First-principles data

Q: What does HSE06 at r²SCAN's lattice give for the N_O–Y_Hf complex in m-hafnium(IV) oxide (net charge +4, oxygen site of coordination number 3, defect symmetry C1)?
A: The mean distance from N to 2 O neighbours (for the defect's N) is 1.246 Å.

Q: What does RPBE at r²SCAN's lattice give for interstitial N in InGaZnO4 (P2/m) (Ga and Zn ordered in rows, charge +2, C1 symmetry) (remark: further local modes may be missing)?
A: The mean distance from N to 2 O neighbours (for the defect's N) is 1.365 Å.

Task: estimate the HSE06 at r²SCAN's lattice result for the point defect Nᵢ in monoclinic zirconium(IV) oxide (C1 geometry, q = +1).
Answer: mean distance from N to 2 O neighbours (for the defect's N) 1.450 Å

Task: estimate the RPBE at r²SCAN's lattice result for the N_O–Na_Mg complex in magnesium monoxide (Fm-3m) (C1 geometry, q = +3).
Answer: mean distance from N to 2 O neighbours (for the defect's N) 1.417 Å